scalar-relativistic r2SCAN run on free pair of neutral argon and titanium atoms, lowest-energy electronic state found finished: energy of the next electron configuration found above the lowest (2.2 Å apart) = 0.21 eV, energy of the next electron configuration found above the lowest (2.4 Å apart) = 0.17 eV, energy of the next electron configuration found above the lowest (2.6 Å apart) = 0.14 eV, energy of the next electron configuration found above the lowest (2.8 Å apart) = 0.10 eV, energy of the next electron configuration found above the lowest (3 Å apart) = 0.08 eV
harmonic transition-state theory on optB88-vdW//rev-vdW-DF2 run on the reaction cyclo[C(CH2CH3)(SiCl)CHCHCHCH]* → cyclo[C(CH2CH3)(Si)CHCHCHCH]* + Cl* on Ru/Si-terminated CsCl-type RuSi(110) (remark: the same calculation in rev-vdW-DF2 missed its lab check on barriers) finished: log10 of the forward rate constant in s⁻¹ (200 °C) = 4.8, log10 of the forward rate constant in s⁻¹ (300 °C) = 6.2, log10 of the forward rate constant in s⁻¹ (400 °C) = 7.2, log10 of the backward rate constant in s⁻¹ (300 °C, per site at unit coverages) = 12.1
PBEsol + dilute-defect thermodynamics with r2SCAN vibrations run on Rh2Si (Pnma), point defect Si_i, Si-Rh dumbbell on Rh site, lowest-energy form found (remark: not checked against measurements) finished: log10 of the equilibrium concentration per lattice site at 400 °C (stoichiometric crystal) = -26.9, log10 of the equilibrium concentration per lattice site at 400 °C (0.2 at.% excess Rh) = -32.8, log10 of the equilibrium concentration per lattice site at 400 °C (0.2 at.% excess Si) = -17.2
RPBE on rescaled rev-vdW-DF2 geometries run on Mg in place of one Si atom in the top plane of the Co/Si-terminated CoSi(100) surface (remark: the same calculation in rev-vdW-DF2 missed its lab check on pure metals; the clean slab may be magnetic) finished: substitution energy (Mg taken from solid Mg, Si returned to solid Si) = 0.84 eV
DFT (r2SCAN) run on alpha-quartz silicon(IV) oxide (P3_221), nearest-neighbor Al_Si–Ge_Si pair, charge -1, C1 symmetry, local vibrational mode: the only one, mostly of atoms other than the defect's Al, in a phonon gap finished: share of the mode's kinetic energy (on an O 1.74 Å from the defect's Al) = 0.77, share of the mode's kinetic energy (on a nearby Ge) = 0.08, share of the mode's kinetic energy (on the defect's Al) = 0.06
hybrid DFT (HSE06) run on zinc blende SiGe, point defect V_Si, an ordered alloy, charge -2, spin 1, about C3v symmetry, nucleus: Si with 4 Ge at 2.40 to 2.44 Å, 2.44 Å from the atom with the most spin, mean of 6 alike (remark: the ground state is unsure; the isotropic part lacks core polarization) finished: isotropic ²⁹Si hyperfine coupling a = -15.4 MHz, axial ²⁹Si hyperfine coupling b (A∥ = a + 2b) = -3.09 MHz
B2GP-PLYP-D3(BJ)//ωB97X-D3(BJ) run on gaseous AlMe3(C2H4), name: (ethylene)trimethylaluminium (remark: not checked against measurements) finished: vertical ionization energy = 9.30 eV, adiabatic ionization energy = 8.29 eV, adiabatic electron affinity = 0.58 eV, anion vertical detachment energy = 1.93 eV
transition-state theory on r2SCAN+rVV10 run on amorphous Si2N2O surface model with NH2, OH and NH groups at respective areal densities of 1.7, 3.4 and 3.4 nm⁻², MoOCl4 adsorbed, surface cell area 1.18 nm² (remark: not checked against measurements; one patch of a glass that a learned potential made; the slab has a lower form) finished: Arrhenius activation energy of molecular desorption (250 °C) = 1.02 eV, log10 of the prefactor of molecular desorption in s⁻¹ (250 °C) = 17.1, log10 of the rate constant of molecular desorption in s⁻¹ (150 °C) = 4.9, log10 of the rate constant of molecular desorption in s⁻¹ (250 °C) = 7.3, log10 of the rate constant of molecular desorption in s⁻¹ (350 °C) = 8.9, log10 of the rate constant of molecular desorption in s⁻¹ (450 °C) = 10.0
ωB97M-V//ωB97X-D3(BJ) run on the gas-phase ion-pair formation e⁻ + SnF3I → SnF2I⁺ + F⁻ + e⁻ (remark: not checked against measurements) finished: thermochemical threshold energy at 0 K = 10.14 eV
r2SCAN on r2SCAN+rVV10 geometries run on non-crystalline Hf2Si2O5N2, reaction Hf-O + H2O → Hf-OH + H-O of one molecule with one Hf-O bond, for one 1.96 Å Hf–O bond selected for low product energy, attacked Hf coordinated by 6 O, leaving O by 2 Hf, Hf–O–Hf angle 147° (remark: the same calculation in r2SCAN+rVV10 missed its lab check on reaction energies; a learned potential made the glass; other bonds change too; the search is unsure in glasses with a metal; the attacked bond doesn't fully break) finished: reaction energy (from the free gas and the empty glass, negative if favourable) = -2.14 eV
ωB97M-V/SMD//B3LYP-D4 with no outer waters run on [MoO(OH)5]²⁻(aq), spin-1/2, in a distorted octahedral environment finished: intrinsic atomic orbital charge on Mo = 1.79 e, mean intrinsic atomic orbital charge per hydroxide ligand = -0.62 e, intrinsic atomic orbital charge on the oxo ligand = -0.71 e, intrinsic atomic orbital charge on the most positive H = 0.376 e, spin population on Mo = 0.97
r2SCAN+rVV10 run on fluorosilicate glass (SiOF) with 7% F (modelled as Si36F8O68), one H2 molecule, at one cell's bottleneck, in a ring of 7 Si and 7 O atoms, centred 2.06 Å from the nearest atom of the undisturbed glass, closest contact H to O 2.37 Å (remark: not checked against measurements; the glass is a bond-switching model) finished: barrier to permeation (highest point of the easiest path through the glass, relative to the free gas) = 0.23 eV, barrier to diffusion (highest point of the easiest path through the glass, relative to the lowest site) = 0.36 eV, zero-point correction to the barrier to permeation = 0.10 eV
rev-vdW-DF2//r2SCAN+rVV10 run on CO on an amorphous Al2O3 film surface with [OH] = 7.2 nm⁻², molecular adsorbate, areal density 0.90 nm⁻² (remark: not checked against measurements; one small patch, and a learned potential made the glass; the surface is metastable, as it has a lower form) finished: adsorption energy (negative if bound) = -0.35 eV
transition-state theory on rev-vdW-DF2//r2SCAN+rVV10 (no better than guessing on published processes) run on bare Ru(0001) versus amorphous SiO2 with 4.1 OH per nm², initial uptake of triethylaluminium after the inhibitor (dimethylamino)trimethylsilane (100 Pa; a full layer wherever it stays), precursor at 10 Pa (remark: this method missed its lab check on sticking probabilities; first steps on ideal surfaces, not a film's selectivity; one patch of a glass that a learned potential made; the slab has a lower form; this approach missed its lab check on selectivity; uptake on Ru(0001) is rough; uptake on SiO2 may be too high) finished: log10 of the uptake rate on Ru(0001) over that on SiO2 (150 °C) = 12.9, log10 of the uptake rate on Ru(0001) over that on SiO2 (250 °C) = 10.1
r2SCAN with semicore states run on amorphous In-Ga-Zn-O (In:Ga:Zn = 1:3:2), Ga atom (bonded to 5 O at 1.89 to 2.03 Å), quenched, defect-free, sample ID 1 (remark: such values missed their lab check; a learned potential made the glass; the sign means little, as η is near 1) finished: quadrupole coupling C_Q of ⁷¹Ga = 15.6 MHz
r2SCAN+rVV10 run on unsupported (101) nanosheet comprising 8 cationic layers of orthorhombic Pca21-Hf0.5Zr0.5O2, P ∥ c, alternating Hf/Zr planes, 1 × (NH2⁻ on the P+ face, H⁺ on the P− face) adsorbed per 37 Å² (remark: not checked against measurements) finished: surface energy (mean of both faces, relative to the crystal and free NH3 at 0 K) = 1.61 J/m2, energy relative to the bulk monoclinic (P21/c) phase and free NH3 at 0 K = 501.2 meV per cation, energy of the crystal that it was cut from relative to the bulk monoclinic (P21/c) phase = 38.7 meV per cation, energy change from the bare film (per pair of charges put on the faces, taking up NH3, negative if favorable) = -2.740 eV
r2SCAN+rVV10 run on single Mo atom on freestanding pristine monolayer GaSe (remark: this method missed its lab check) finished: binding energy (at its deepest site, against the free atom, positive if bound) = 2.86 eV, energy relative to bulk Mo (at its deepest site) = 3.13 eV
TASK on r2SCAN+rVV10 geometries run on polar tetragonal (P4mm) BaTiO3(001) slab between the (001) faces of two short-circuited iridium electrodes, 16 cation planes thick, ending in TiO2 below and BaO above, fcc Ir strained to fit the film, abrupt single-domain model, at the bottom electrode (remark: the same calculation in r2SCAN+rVV10 missed its lab check; carriers spilled into the film in r2SCAN+rVV10, so barriers and fields reflect a pinned band edge, not the interface; includes any change in the interface's bonding) finished: change in the electron barrier on polarization switching (pointing away from the electrode minus toward it) = 0.80 eV
r2SCAN-D4//ωB97X-D3(BJ) run on reaction BFI2(g) → BI2(g) + F(g) (remark: not checked against measurements) finished: bond dissociation energy at 0 K = 6.73 eV
ωB97M-V/SMD//B3LYP-D4 run on the first transition state in the aqueous cleavage of the Si-O bond of Si(OH)3-OAl(OH)2(H2O) (a cluster model of a silicate of Al) by water, 3 further explicit waters, in pure water, associative path; at this point: Si-O forms and H transfer finished: Si-O Wiberg bond order (bond to the leaving group) = 0.54, intrinsic atomic orbital charge on the central Si = 1.91 e, intrinsic atomic orbital charge on the leaving O = -0.88 e, Si-O Wiberg bond order (forming bond) = 0.20
LAK on r2SCAN geometries run on a-InZnO (In:Zn = 1:2), In atom (bonded to 5 O; 2.93 Å from the defect) at interstitial H (charge +1; as a hydroxyl; nearest metals Zn at 2.3 Å, In at 2.6 Å, In at 2.8 Å, In at 2.9 Å and Zn at 3.2 Å) (remark: such values missed their lab check, which had only other elements; a learned potential made the glass) finished: quadrupole coupling C_Q of ¹¹⁵In = -81 MHz
PBE0-D3(BJ)//ωB97X-D3(BJ) run on gaseous Ni(CO)2(NMe3), name: dicarbonyl(trimethylamine)nickel (remark: not checked against measurements; the double hybrid and the other functionals disagree) finished: vertical ionization energy = 6.91 eV, adiabatic ionization energy = 6.36 eV
LAK ΔSCF on r2SCAN geometries run on a-InZnO (In:Zn = 1:1), O atom (neighbours Zn at 2.06 Å (which has 4 O), In at 2.11 Å (5 O), In at 2.13 Å (5 O), In at 2.15 Å (6 O); 2.65 Å from the defect) at an O vacancy holding one H (charge +1; as H on metal; the missing O was bonded to 3 In and 1 Zn; nearest metals Zn at 2.0 Å, In at 2.2 Å, In at 2.2 Å, In at 2.7 Å and Zn at 3.3 Å) (remark: not checked against measurements; a learned potential made the glass; without the cell's charged background, about 0.2 eV higher per unit of positive charge) finished: core-level O 1s binding-energy shift (relative to its element's mean in the defect-free film) = 0.31 eV
transition-state theory on HSE06-D3(BJ)//r2SCAN+rVV10 with a ωB97M-V cluster correction run on Si(100)-(2×1) surface with every surface dimer terminated by one F per atom, etch step (*Si)GeF3 + *Si-F → *Si + *Si + GeF4(g) (GeF4 leaving, with a neighbour's F; once the site has reacted with 2 F2; Ge in place of the reacting Si atom), 1.18 nm² supercell (remark: r2SCAN+rVV10 missed its lab check on barriers) finished: log10 of the rate constant of crossing the barrier in s⁻¹ (25 °C) = -32.6, log10 of the rate constant of crossing the barrier in s⁻¹ (250 °C) = -12.7, log10 of the rate constant of crossing the barrier in s⁻¹ (600 °C) = -2.1